Calculated properties

transition-state theory on optB88-vdW//r²SCAN+rVV10 predicts that the reaction O-[C3H9Si]* + MoCl5 → O-MoCl4* + [C3H9Si]Cl at a full inhibitor layer of (dimethylamino)trimethylsilane (bound by SiMe3(NMe2) + H* → SiC3H9* + C2H7N; 2.0 per nm²) on β-Si3N4(0001) with 6.0 OH and 6.0 NH per nm² (1.50 nm² cell, gas at 10 Pa) (remark: not checked against measurements; from a constrained structure, not a true saddle; the slab has a lower form; with estimated vibrations) has a common logarithm of the forward reaction rate coefficient (per second, from the adsorbed state) at 400 °C of -3.0.
transition-state theory on HSE06-D3(BJ)//r²SCAN+rVV10 gives the reaction [CHO2]* + Ru(EtCp)2 → EtCp* + [CHO2]Ru(EtCp) (Ru(EtCp)2 = bis(ethylcyclopentadienyl)ruthenium) at a full inhibitor layer of HCOOH (bound by HCOOH + OH* → CHO2* + H2O; 4.1 per nm²), less one molecule per cell, on amorphous SiO<sub>2</sub> surface with an OH density of 4.1 nm⁻² (1.45 nm² supercell, gas pressure 10 Pa) (remark: not checked against measurements; from a constrained structure, not a true saddle; one patch of a glass that a learned potential made; the constraint may raise the top; the slab has a lower form; with estimated vibrations) a common logarithm of the forward reaction rate coefficient (per second, from the adsorbed state) at 250 °C of -25.5.
transition-state theory on optB88-vdW//r²SCAN+rVV10 predicts that the reaction Mo(C6H6)* + H2 → MoH(C6H6·H)* on amorphous Al2O3 with 7.2 OH per nm², carrying the product of Mo(C6H6)2 → Mo(C6H6)* + C6H6 (1.11 nm² cell, gas at 10 Pa) (remark: not checked against measurements; a lower path may exist; one patch of a glass that a learned potential made; the precursor's own reaction is doubtful; the slab has a lower form; with estimated vibrations) has a common logarithm of the forward reaction rate coefficient (per second, from the adsorbed state) at 250 °C of 3.0.
transition-state theory on optB88-vdW//r²SCAN+rVV10 predicts that the reaction Hf(OtBu)4 → C16H35HfO4* + H* (by C-H scission; Hf(OtBu)4 = tetrakis(tert-butoxo)hafnium) at a full inhibitor layer of acetylacetone (enol) (bound by Hacac → C5H7O2* + ½ H2; 2.5 per nm²), less one molecule per cell, on Ru(0001) (clean surface) (1.57 nm² supercell, gas pressure 10 Pa) (remark: not checked against measurements; with estimated vibrations) has a common logarithm of the forward reaction rate coefficient (per second, from the adsorbed state) at 250 °C of 2.1.
transition-state theory on optB88-vdW//r²SCAN+rVV10 gives the reaction Hf(OtBu)4 → Hf(OtBu)3* + OtBu* (Hf(OtBu)4 = tetrakis(tert-butoxo)hafnium) at a full inhibitor layer of butanal (bound by butanal → C4H7O* + ½ H2; 4.0 per nm²) on W(110) (clean surface) (1.48 nm² supercell, gas pressure 10 Pa) (remark: not checked against measurements; from a constrained structure, not a true saddle; with estimated vibrations) a common logarithm of the forward reaction rate coefficient (per second, from the adsorbed state) at 250 °C of -40.6.